Calculated properties

| Compound | Symmetry | System | Theory | Remark | Result |
|---|---|---|---|---|---|
| HfZrO4 | P-1 | Si on O's site, an ordered alloy, on the 2i site with 1 Hf + 2 Zr + 1 O neighbours at a mean 2.20 Å | HSE06 hybrid DFT | this charge state isn't settled | off-center displacement of Si (charge state +6) 1.58 Å |
| amorphous Ga-Zn oxide (Ga:Zn = 1:2) | - | Ga atom (bonded to 4 O; 2.93 Å from the defect) at interstitial H (charge -1; as H on metal; nearest metals Zn at 1.6 Å, Zn at 2.0 Å, Zn at 2.4 Å, Ga at 2.5 Å and Ga at 2.9 Å) | r2SCAN meta-GGA | such values missed their lab check; a learned potential made the glass; usually not the lowest form at this charge; includes a lasting rearrangement of the glass | C_Q (e²qQ/h) of ⁷¹Ga 15.2 MHz; EFG asymmetry parameter η 0.78 |
| gallium zinc oxide (amorphous, 5 Ga per 1 Zn) | - | O atom (bonded to 3 Ga at 1.82 to 1.91 Å), quenched sample no. 5, free of defects | LAK on r2SCAN geometries | such values missed their lab check; a learned potential made the glass | ¹⁷O quadrupole coupling constant (C_Q) 5.76 MHz |
| thermal (plasma-free) ALD of Ir on Ir(111), Ir(CH2CHCH2)(CO)3 + HCOOH chemistry | - | doses: 10 Pa for 2 s then 100 Pa for 10 s, with 5 s purges | a mean-field microkinetic model on r2SCAN+rVV10//rev-vdW-DF2 (worse than guessing on published processes) | this model missed its lab check; the model has no sink for the precursor's carbon, so any that stays limits growth; unlimited, CVD-like growth from an endless supply of gas, with solid C favoured | net per-cycle Ir growth at 100 °C 0.16 atoms/nm²; net per-cycle Ir growth at 300 °C 5.4 atoms/nm²; net per-cycle Ir growth at 400 °C 220 atoms/nm² |
| carborundum | F-43m | indium on the silicon sublattice at the Si-core Lomer dislocation, Burgers vector 1/2⟨110⟩, line along ⟨110⟩, glide plane (001), core structure: 5/7 ring, one defect per 12.3 Å of line | HSE06 on r2SCAN geometries | the same calculation in r2SCAN missed its lab check in Si; the crystal between the cell's cores is strongly sheared | segregation energy to the dislocation with EF at VBM + 0.34 eV, sign chosen so that positive means attraction 2.03 eV; segregation energy to the dislocation with EF at VBM + 2.18 eV, sign chosen so that positive means attraction 1.74 eV |
| acid dissociation [Y(C6H4O2)(H2O)6]⁺ ⇌ [Y(C6H4O2)(OH)(H2O)5] + H⁺ in water | - | ligand, in any protonation state: catecholate | ωB97M-V/SMD//B3LYP-D4 with 12 explicit outer waters | this method missed its lab check; the method's mean absolute error on like measurements is 1.6 log units | −log Ka at 25 °C 11.0; standard reaction free energy ΔG° at 25 °C 62.9 kJ/mol |
| interstitial O atom in the vicinity of the a-Al2O3/a-SiO2 interface | - | in amorphous Al2O3, 2.0 Å away from interface 1, relaxed coordination 1 × Al + 1 × O in charge state +1 and 3 × Al in charge state -2 | HSE06 hybrid DFT | one site in one model | spin-only total magnetic moment of the supercell, charge state 0 0.00 μB; shortest bond length of the O atom, to O, charge state 0 1.438 Å; Q(O) from IAO analysis, charge state 0 -0.46 e |
| a-Ta2O5 (4.7 OH/nm²) | - | Zr atom (in C9H17N2Zr; bonded to 2 N and 5 C, and to O of the surface) of the adsorbed product of the step O-H* + ZrCp(NMe2)3 → O-Zr(C5H5)(NMe2)2* + HNMe2, θ = 0.79 nm⁻² | r2SCAN on r2SCAN+rVV10 geometries | one small patch, and a learned potential made the glass; the surface is metastable, as it has a lower form; the product may have lower forms | initial-state Bader charge of Zr (no core hole) 2.31 e; QTAIM charge of Zr in the presence of the core hole, including the hole's charge 2.21 e; change in adsorbate Bader electron population from the ground state to the core-hole state (overestimates electron transfer) 0.18 |
| amorphous In-Ga-Zn oxide (In:Ga:Zn = 5:1:6) | - | Zn atom (bonded to 3 O; to 4 O without the defect; 3.12 Å from the defect) at interstitial H (charge -1; as a hydroxyl; nearest metals Zn at 2.5 Å, Zn at 2.6 Å, Ga at 2.7 Å, In at 2.7 Å and In at 2.8 Å) | r2SCAN meta-GGA | not checked against measurements; a learned potential made the glass; it may ionize in a larger cell; metals trap two of the electrons, and in HSE06 such forms are almost never as stable as charge +1; includes a lasting rearrangement of the glass; without the cell's charged background, about 0.2 eV higher per unit of positive charge; with the core hole its sign may differ | initial-state chemical shift of the Zn 1s binding energy from its mean in the defect-free film 0.91 eV; initial-state zinc 1s core-electron binding energy minus that of the same atom without the defect 0.70 eV |
| the aqueous oxidation of the Si-Ge bond of Si(GeH3)(OH)F-GeH3 (a cluster model of SiGe) by peracetic acid | - | 3 further explicit waters, etchant at 1 mol/L, multistep oxidation | ωB97M-V/C-PCM//B3LYP-D4 | this method missed its lab check; ωB97M-V's barriers for Ge and SiGe are far above those from measured etch rates | Gibbs energy of activation at 25 °C taken as the largest increase from the reactants or any preceding minimum 70.0 kJ/mol; decadic logarithm of the Eyring–Polanyi rate per bond in s⁻¹ at 25 °C with etchant at 1 mol dm⁻³ 0.5 |
| the intermediate in the aqueous cleavage of the Si-N bond of Si(OSi(OH)3)(OH)2-NHSiH3 (a cluster model of nitride with silica on it) by HF with H3PO4 | - | 3 further explicit waters, etchant at 1 mol/L, its parts already together, associative path; at this point: adduct | B3LYP-D4/C-PCM | - | Si–N(leaving group) distance 2.022 Å; new Si–F bond length 1.692 Å; angle θ between the newly formed bond and the bond to the leaving group (LG) 177 degrees |
| Au adatom on freestanding 1L-WSe2 (2H, biaxial strain ε = +2%) | - | - | r2SCAN+rVV10 | such values missed their lab check | (+/0) donor level above the valence band 0.09 eV; (+/0) donor level below the conduction band 1.36 eV; absolute (+1/0) transition level (vacuum level = 0) -5.35 eV; (0/−) acceptor level above the valence band 1.43 eV; (0/−) acceptor level below the conduction band 0.02 eV; absolute (0/-1) transition level (vacuum level = 0) -4.00 eV |
| indium gallium oxide (amorphous, 1 In per 5 Ga) | - | O atom (neighbours Ga at 1.88 Å (which has 4 O), Ga at 1.89 Å (4 O), Ga at 1.98 Å (4 O); 2.21 Å from the defect) at an O vacancy (charge +2; the missing O was bonded to 1 In and 2 Ga; nearest metals Ga at 2.1 Å, Ga at 2.4 Å, In at 2.5 Å, Ga at 3.6 Å and Ga at 3.6 Å) | r2SCAN with a full core hole | such values missed their lab check; a learned potential made the glass; includes a lasting rearrangement of the glass | O K-edge absorption onset shift relative to the same atom without the defect 0.90 eV; O K-edge absorption centroid shift relative to the same atom without the defect -0.13 eV |
| gaseous SeO2(OH) | - | name: hydroxodioxoselenium | G0W0@ωB97X-D3(BJ)//ωB97X-D3(BJ) | not checked against measurements | vertical ionization energy from occupied level 13 (counted from the HOMO, degenerate levels as one) 16.5 eV; vertical ionization energy from occupied level 14 (counted from the HOMO, degenerate levels as one) 18.3 eV; vertical ionization energy from occupied level 15 (counted from the HOMO, degenerate levels as one) 21.6 eV; vertical ionization energy from occupied level 16 (counted from the HOMO, degenerate levels as one) 22.2 eV; vertical ionization energy from occupied level 17 (counted from the HOMO, degenerate levels as one) 30.1 eV; vertical ionization energy from occupied level 18 (counted from the HOMO, degenerate levels as one) 30.9 eV |
| baddeleyite-type hafnium(IV) oxide | - | Ca–W complex (CaHf–WHf), most favourable atomic arrangement for each defect charge | HSE06 hybrid DFT | not checked against measurements | Ω_rel at q = 0 1.8 Å³; rate of change of formation energy with (001) in-plane biaxial tensile strain at charge 0 -58 meV/%; dE_f/dε (uniaxial stress ∥ [100], tensile ε > 0, q = 0) -29 meV/% |
| initially bare Ru(10-10), after adsorbing 4.4 H per nm² | - | removal of one surface atom as Ru(g), 0.92 nm² cell | rev-vdW-DF2//r2SCAN+rVV10 | not checked against measurements; an upper bound; its electronic state is in doubt; r2SCAN+rVV10's magnetism here may be an artefact | removal energy at the easiest site found, with any ligands taken from the surface 8.25 eV |
| electron ionization of gaseous TaF4(NCO) with neutral loss of TaF4 to leave NCO⁺ and 2 free electrons | - | - | CCSD(T)//ωB97X-D3(BJ) | not checked against measurements | minimum energy thermochemically required for the reaction at 0 K 16.27 eV |
| the aqueous cleavage of the Ge-O bond of Ge(OH)3-OGe(OH)3 (a cluster model of GeO2) by HF2⁻ with NH4⁺ | - | 3 further explicit waters, etchant at 1 mol/L, its parts already together, associative path | PBE0-D3(BJ)/SMD//B3LYP-D4 | this method missed its lab check | ΔG(separated reactants → reactant complex) at 25 °C -3.4 kJ/mol |
| CdTe | F-43m | in shear on (110) along [1-10], other stresses relaxed | r2SCAN meta-GGA | - | frequency of the softest non-translational phonon mode in a small supercell under 35% shear strain (negative values denote imaginary modes) 0.62 THz; frequency of the softest non-translational phonon mode in a small supercell under 45.5% shear strain (negative values denote imaginary modes) 0.16 THz |
| C on O's site with added H near the interface of amorphous HfO2 on amorphous In3GaZn2O8 | - | 2.5 Å into the amorphous In3GaZn2O8 from interface 1 | TASK | one site in one model; shallow levels aren't counted; the passivant doesn't stay bonded at the defect; includes a wider rearrangement of the stack; its depth differs with its charge | thermodynamically stable charge state with EF at the valence band maximum of amorphous In3GaZn2O8 7 e; stable charge state with the Fermi level at the conduction band minimum of a-In3GaZn2O8 -1 e |
| rhombohedral lanthanum aluminium oxide | - | F–H complex (F(O)–H(i)), charge 0, atom: O with 2 Al at 1.87 to 1.94 Å and 4 La at 2.34 to 3.15 Å, 2.1 Å from the defect | HSE06 ΔSCF on r2SCAN geometries | such values missed their lab check | change in oxygen 1s binding energy from its perfect-crystal value -0.44 eV |
| low quartz (silicon(IV) oxide) | - | P–Sn complex (PSi–SnSi), N↑ − N↓ equivalent to 1 μB at q = 0 and 0 μB at q = -1, higher-lying local minimum at q = 0 | r2SCAN meta-GGA | such values missed their lab check | reorganization energy in charge state 0, from the optimized geometry of charge state -1 1.58 eV; reorganization energy in charge state -1, from the optimized geometry of charge state 0 1.71 eV |
| the reaction CH3CH2I* → CH2CH2I* + H* on Rh(111) precovered with 9.9 F per nm² | - | 1.01 nm² cell | RPBE//rev-vdW-DF2 | the barrier may be too high, as the path starts above the reactants' lowest state; any barrier to entering the layer is left out | transition-state energy referenced to the vapour-phase reactant 1.03 eV |
| interstitial H near the SiO2/Si(110) interface | - | 0.3 Å into the Si from interface 1, bonded to 1 Si at charge +1, bonded to 1 Si at charge -1 | HSE06 hybrid DFT | one site in one model; its rebonding leaves an atom further out short of a bond; this method missed its lab check | effective correlation energy U_eff at charge state 0 -0.71 eV |
| gas-phase ion-pair formation e⁻ + LaCl2(NEt2) → LaCl2⁻ + NEt2⁺ (rearranged) + e⁻ | - | - | PBE0-D3(BJ)//ωB97X-D3(BJ) | not checked against measurements | minimum energy thermochemically required for the reaction at 0 K 7.65 eV |
| amorphous Si3N4 surface with 4.3 F/nm² and 4.3 NH/nm² | - | etch step (*N)SiF3 + HF(g) + HF(g) → *NH + HF(g) + SiF4(g) (HF breaking the last Si-N back bond, with a second HF as the proton's relay; once the site has reacted with 2 HF), Si site with initial Si-F bond lengths of 1.57, 1.57 and 1.58 Å and Si-N of 1.68 Å, cleavage of the 1.68 Å bond, 1.16 nm² surface cell | RPBE//r2SCAN+rVV10 | r2SCAN+rVV10 missed its lab check on barriers; a higher saddle may lie on the way; a proton is already shared or passed in the adsorbed state; its edge-sharing tetrahedra may be unusually reactive; one patch of a glass that a learned potential made; one site of one small amorphous model; the reference surface relaxed to a lower form; the surface is metastable, as it has a lower form | barrier height ΔE‡ above the adsorbed pre-reaction complex 1.43 eV |
| a-In–Ga–Zn–O with cation ratio In:Ga:Zn = 2:1:1 | - | O atom (neighbours In at 2.07 Å (which has 4 O), In at 2.16 Å (5 O), In at 2.20 Å (5 O), In at 2.30 Å (4 O); 2.46 Å from the defect) at an O vacancy holding two H (charge 0; as two H on metals; the missing O was bonded to 3 In; nearest metals In at 1.9 Å, In at 2.1 Å, In at 2.3 Å, In at 3.1 Å and Ga at 3.4 Å) | r2SCAN ΔSCF | not checked against measurements; a learned potential made the glass | O 1s core-level binding energy shift relative to the O average in the defect-free film -0.01 eV |
| a-In–Ga–Zn–O with cation ratio In:Ga:Zn = 2:3:1 | - | O atom (bonded to 2 In, 1 Ga and 1 Zn; 2.64 Å from the defect) at interstitial H (charge -1; as H on metal; nearest metals Ga at 1.6 Å, Ga at 2.3 Å, Ga at 2.5 Å, Ga at 2.7 Å and Ga at 3.0 Å) | r2SCAN meta-GGA | such values missed their lab check; a learned potential made the glass; usually not the lowest form at this charge | ¹⁷O quadrupole coupling constant (C_Q) 3.43 MHz; EFG asymmetry parameter η 0.55 |
| one HF molecule on free-standing monolayer h-BN with a triangular 16-atom hole (ten B and six N) whose 12 rim atoms are replaced by O | - | physisorption well, upper side, with the relaxed defect's faces distinguishable and one taken as upper | r2SCAN+rVV10 | - | height of its centre of mass above the sheet's mid-plane 2.14 Å; lateral dist. from CoM to defect center 4.08 Å; angle between the line from the molecule's F to its H and the normal that points away from the sheet 169 degrees; net Bader charge on the molecule -0.03 e; shortest H(molecule)–O(sheet) distance 1.97 Å; F-H bond distance in the molecule 0.943 Å |
| surface-hydroxylated m-ZrO2(-111) (4.5 OH_br/nm²) | - | surface Zr atom (bonded to 6 O, and to Cl of the adsorbate; 1.5 Å below the adsorbate-free surface's top heavy atom; one of 2 alike) beside intact adsorbed MoOCl4, θ = 0.75 nm⁻² | r2SCAN ΔSCF on r2SCAN+rVV10 geometries | its lab check passed, but had no case like this; its calibration, in a metal, may not carry over; a bond of the surface opens; less sure for a transition metal in a compound | BE(Zr 3d5/2) relative to E_vac of the surface prior to adsorption (single-line experimental calibration) 186.18 eV |
| gallium mononitride | - | Fe–P complex (FeGa–PN), charge +1, spin 2, about C3v symmetry, nucleus: Ga with 4 N at 1.94 to 1.96 Å, 3.24 Å from the atom with the most spin, mean of 6 alike | DD-PBE0 on HSE06 geometries | may be spin-contaminated; the isotropic part lacks core polarization | isotropic hyperfine parameter a(⁶⁹Ga) 10.9 MHz; b(⁶⁹Ga) (axial hf term, A∥ = a + 2b) 1.55 MHz |
| layered hexagonal (held flat) GaN with Sr on 16.7% of the cation sites and Sn on 16.7% of the cation sites | - | stress-free, one quasi-random Ga32Sr8Sn8N48 cell | DFT (PBEsol) | not checked against measurements | energy relative to the wurtzite phase 337.2 meV per formula unit |